Cu in #225, Cu-site Ge at the (111) ISF by PBEsol on r²SCAN geometries (remark: not checked against measurements) => segregation energy (on the site nearest the fault plane, negative if bound) -0.107 eV
SiC in #186, H occupying an interstitial site at a (4,1) stacking fault lying in the (0001) plane, 4H polytype, Zhdanov notation read towards the Si face, charge state +1 by HSE06 on r²SCAN geometries (VASP) (remark: not checked against measurements; uncertain by about 0.005 eV from the potential step across the fault) => segregation energy (on the lowest site in or beside the fault, negative if bound, from the side of the polar fault on which the guest's energy is lower) 0.004 eV
Si in #194, substitutional Al on the Si site at the I3 (T2) (0001) stacking fault, net charge -1 e by r²SCAN (VASP) (remark: not checked against measurements) => segregation energy (on the site nearest the fault plane, negative if bound) 0.024 eV, segregation energy (on the lowest site near the fault, negative if bound) 0.023 eV
GaSb in #216, Sb-site S at the (111) ISF, net charge +1 e by HSE06 on r²SCAN geometries (remark: not checked against measurements) => segregation energy (on the site nearest the fault plane, negative if bound, from the side of the polar fault on which the guest's energy is lower) -0.004 eV